| Crystal | Symmetry | Case | Theory | Remark | Result | experiment |
|---|---|---|---|---|---|---|
| AsSI | Pnma, no. 62 | biaxially strained by -2% in the (001) plane | PBE0@PBE | - | computed Eg 2.63 eV | - |
| Sr2HfTiO6 | P4/mmm, no. 123 | - | CHGNet 0.3.0 (machine-learned potential) | - | mean atomic volume 13.2 Å3/atom | - |
| Sn3S2Se | P-3m1, no. 164 | - | PBE | - | mean atomic volume 25.8 Å3/atom | - |
| Ag2CdGeSe4 | I-42m, no. 121 | - | PBE | - | stiffness matrix element C44 20.11 GPa; isotropic Poisson ratio (VRH) 0.358; longitudinal sound velocity vl (polycrystalline) 3.479 km s⁻¹; polycrystalline shear wave velocity 1.635 km s⁻¹; Debye temperature from elastic wave velocities 182.0 K | - |
| Zn2SnSiO6 | R3, no. 146 | biaxially strained by +3% in the (0001) plane | MACE-MPA-0+D3(BJ) (machine-learned potential) | - | E(ε) − E(0) 22.64 meV/atom; avg. in-plane stress (+ = tension) 11.29 GPa | - |
| 3C-SiC | F-43m | - | RPBE | doubtful: it includes the strain energy of another functional's geometry | enthalpy of formation -0.26 eV atom⁻¹ | formation enthalpy = -64 kJ/mol, or -0.332 eV/atom (3C) |
| IrMn | P4/mmm, no. 123 | biaxially strained by +1.2% in the (001) plane | LDA | - | N(E) within ~0.4 eV of EF 1.007 states/eV per atom; largest single-site spin moment (m_max) 1.568 Bohr magnetons; E(ε) − E(0) 5.386 meV/atom; avg. in-plane stress (+ = tension) 6.003 GPa | - |
| K6MnTe4 | P6_3mc, no. 186 | ferromagnetic (0001) planes stacked antiferromagnetically | PBE | - | net magnetic moment μ 0.00 μB/atom | - |
| SnOS | P2_13, no. 198 | +1% strain applied along the [110] axis | r2SCAN | doubtful: it includes the strain energy of another functional's geometry | E(ε) − E(0) 0.833 meV/atom | - |
| Rh2NiCu | Cm | +1.5% uniaxial strain along [100], other dimensions held | PET-OMat-S (machine-learned potential) | - | E(ε) − E(0) 2.538 meV/atom; uniaxial stress (+ tensile, − compressive) 4.131 GPa | - |
| stishovite (SiO2) | P42/mnm | at 9 GPa | PBEsol | - | enthalpy relative to the P3121 phase -163.6 meV/atom | - |
| Sn3SSeTe | P3m1 | on the lattice of Pb3SSeTe | HSE06@PBE | - | computed Eg 0.26 eV | - |
| cubic BaSnO3 | Pm-3m, no. 221 | starting from the P4mm structure | MACE-MPA-0+D3(BJ) (machine-learned potential) | - | enthalpy of formation -2.46 eV atom⁻¹ | - |
| Fe4OF7 | Pc, no. 7 | - | PBE+U | - | largest single-site spin moment (m_max) 4.310 Bohr magnetons | - |
| Cd2Hg2SSeTe2 | Pmm2 | - | PET-OMat-S (machine-learned potential) | - | mean atomic volume 32.4 Å3/atom | - |
| Mg2Co3Cu3C2 | P-4m2 | on the lattice of Mg2Co3Pt3C2 | r2SCAN | - | N(E) within ~0.2 eV of EF 0.360 states/eV per atom; degree of spin polarisation around EF -66.17 %; largest single-site spin moment (m_max) 1.749 Bohr magnetons | - |